With DFT-PBEsol, we obtain for the (111) facet of Pd3Ag (#221) (11.3 Å film) a workfunction of 5.2 eV.
With v2-sregTM, we obtain for the (001) facet of IrAl3 (#63) (12.7 Å film) a workfunction of 4.4 eV.
With MS0, we obtain for MoCr4Ir (#216) a near-Fermi-level density of states (DOS, window half-width ≈ 0.4 eV) of 0.905 states/eV per atom.
With hybrid DFT (HSE06), we obtain for Mo at the In position in spinel CdIn2O4 (#227) (1 in 8) (remark: doubtful: the moment doesn't fit the electron count, so bands are partly filled on this k-mesh) a calculated largest gap near EF of 2.125 eV, a calculated occupied-unoccupied gap of 0.000 eV, a total spin magnetic moment of the cell of 2.75 μ_B and a maximum atom-resolved spin moment of 1.845 μ_B.
With DFT-PBEsol, we obtain for TmAu2 (I4/mmm) an E_form of -0.8 eV per atom.
Calculations on Hf at the Ag position in AgC4N3 (#46) (1 in 4) with rVV10 yield a total spin magnetic moment of the cell of 1 μ_B and a maximum atom-resolved spin moment of 0.172 μ_B.
With DFT (r2SCAN), we obtain for Ga at the Si position in Zn2SiO4-V (#74) (1 in 4) a lattice parameter along the a axis of 5.741 angstrom, a unit-cell parameter b of 11.59 angstrom, a lattice constant c of 8.453 angstrom, an average of the 4 shortest interatomic distances from the doping site of 1.851 angstrom and a volumetric strain based on volume per atom of 1.651 %.
With DFT (r2SCAN), we obtain for the (100) surface of InB4Sb5 (Imm2) (7.5 Å film) a valence band maximum below the vacuum level of 5.1 eV.
With hybrid DFT (HSE06), we obtain for Sn at the Zn position in cubic ZnTe (1 in 16) (remark: doubtful: it includes the strain energy of another functional's geometry) a substitutional energy of 2.0 eV.
With DFT (r2SCAN), we obtain for HfRu6Zn (#187) a stiffness matrix element C33 of 422.1 GPa, a stiffness matrix element C44 of 68.67 GPa, a Voigt-Reuss-Hill Poisson ratio ν_VRH of 0.365, a longitudinal wave velocity of the polycrystalline aggregate of 5.294 km/s, an aggregate shear-wave velocity VS of 2.441 km/s and a Debye temperature (elastic) of 336.6 K.
With r²SCAN+rVV10, we obtain for Ga substituting for Si (site 2 of 2) in Sn3Si3N8 (C2) (1 in 6) (remark: doubtful: it includes the strain energy of another functional's geometry) a substitutional energy of 2.3 eV.
With r²SCAN+SOC, we obtain for Mo8Ru (#139) a near-Fermi-level density of states (DOS, window half-width ≈ 0.2 eV) of 0.876 states/eV per atom.